Crystal	Space group	Method	Result
Cu3SbTe4	I-42m	optB88-vdW	density of states within about 0.2 eV of the Fermi energy 0.369 states/eV per atom
GaNiPtTi	F-43m	PBEsol	density of states within about 0.2 eV of the Fermi energy 0.823 states/eV per atom; average electron speed at the Fermi level 2.801 10⁵ m/s